DFT results

Q: What does HSE06@PBE give for AlAs6Ga5 [No. 6]?
A: The calculated minimum direct band gap is 1.419 eV.